{"compound": "(010)-oriented Nb4O5 surface", "space_group": "Cmmm", "system": "slab: large", "method": "the study of adsorption in BEEF-vdW (on RPBE's structures)", "BEEF-vdW ensemble uncertainty in the H adsorption energy [eV]": 0.18}
{"compound": "(001)-oriented Ag2Ru3Zr4 surface", "space_group": "I4/mmm", "system": "slab: large", "method": "the study of adsorption in BEEF-vdW (on RPBE's structures)", "BEEF-vdW ensemble uncertainty in the H adsorption energy [eV]": 0.11, "BEEF-vdW ensemble standard deviation of the CO adsorption energy [eV]": 0.22, "standard deviation of E_ads(H) − E_ads(CO) over the BEEF-vdW ensemble [eV]": 0.12}